Computed values

formula, symmetry, functional, energy of mixing from InAl4P3As2 and InGa4P3As2 in the Imm2 structure [meV/atom]
InAl₃GaP₃As₂, No. 8, GFN1-xTB (tight binding), -19.80